Computed values

Task: estimate the EV93 result for a (110)-oriented film of Ta₃Pt₄ (thickness ≈ 7 Å).
Answer: density of states within about 0.2 eV of the Fermi level 0.632 states/eV per atom

Task: estimate the r²SCAN result for Mo₂GaC [R3m, No. 160].
Answer: density of states within about 0.2 eV of the Fermi level 0.482 states/eV per atom and mean Fermi velocity 4.825 10⁵ m/s

Task: estimate the WC result for Zr₂Al₃ [Fdd2, No. 43].
Answer: density of states within about 0.2 eV of the Fermi level 0.587 states/eV per atom

Q: What does PBEsol give for Mg₂Ti₄CN [P3̄m1, No. 164]?
A: The density of states within about 0.2 eV of the Fermi level is 0.709 states/eV per atom, the shear modulus (Hill average) is 61.76 GPa, the Young's modulus (Hill average) is 155.5 GPa, the elastic constant C11 is 246.9 GPa, the elastic constant C12 is 74.85 GPa and the elastic constant C13 is 33.88 GPa.

Q: What does MVS give for the (112̄0) surface plane of Ba₂PtGa [R3m, No. 160] (film 9.0 angstroms in thickness)?
A: The density of states within about 0.2 eV of the Fermi level is 0.733 states/eV per atom.

Task: estimate the r²SCAN result for the (110) surface plane of Ru₃B [Cmcm, No. 63] (film 5.3 angstroms in thickness).
Answer: density of states within about 0.2 eV of the Fermi level 1.026 states/eV per atom

Task: estimate the r2SCAN+rVV10 result for MnGeTe₃ [R3̄, No. 148].
Answer: density of states within about 0.2 eV of the Fermi level 0.368 states/eV per atom, spin polarisation near the Fermi level 99.79 % and largest spin moment on one atom 4.239 μB

Task: estimate the HSE06 result for the (101) surface plane of TaPt [P4/mmm, No. 123] (film 4.6 angstroms in thickness) (remark: doubtful).
Answer: density of states within about 0.2 eV of the Fermi level 0.721 states/eV per atom

Q: What does r²SCAN give for a (101̄0)-oriented film of Hf₆Sb₂As (thickness: approx. 13 Å, indexing: ordered cell, substitution: Ti for outermost Hf)?
A: The density of states within about 0.2 eV of the Fermi level is 0.511 states/eV per atom, the spin polarisation near the Fermi level is -12.46 % and the largest spin moment on one atom is 1.315 μB.

Task: estimate the SOGGA result for a (101̄0)-oriented film of MgY₃N (slab thickness ca. 8 Å, Miller indices {211} in the underlying cubic lattice, La substitution at the outermost Y positions).
Answer: density of states within about 0.2 eV of the Fermi level 0.967 states/eV per atom

Task: estimate the HSE06 result for the (101̄0) surface plane of Ti₃Nb₃GeSi₂ [P6̄2m, No. 189] (film 5.9 angstroms in thickness).
Answer: density of states within about 0.2 eV of the Fermi level 0.889 states/eV per atom

Q: What does PBEsol give for the (100) surface plane of Ga₈Al₃ [C2/m, No. 12] (film 8.5 angstroms in thickness) (remark: doubtful: the cells may differ in a second way, such as a distortion that only some of them made, so their differences needn't come from the stated change)?
A: The density of states within about 0.2 eV of the Fermi level is 0.349 states/eV per atom.

Task: estimate the HSE06 result for the (101̄0) surface plane of Ti₂Al [P6̄2m, No. 189] (film 8.7 angstroms in thickness).
Answer: density of states within about 0.2 eV of the Fermi level 0.399 states/eV per atom

Q: What does mBEEF give for a (101)-oriented film of TaIr (slab thickness ca. 11 Å, Miller indices {210} in the underlying cubic lattice, Rh substitution at the outermost Ir positions)?
A: The density of states within about 0.2 eV of the Fermi level is 0.907 states/eV per atom.

Q: What does r2SCAN+D3(BJ)-ATM give for Ca₃Mg₃In₂Ga [P6̄2m, No. 189] (remark: doubtful)?
A: The density of states within about 0.2 eV of the Fermi level is 0.484 states/eV per atom.

Q: What does WC give for the (010) surface of Au2Cu [Pnma] (8.0 Å film) (remark: doubtful)?
A: The density of states within about 0.2 eV of the Fermi level is 0.336 states/eV per atom.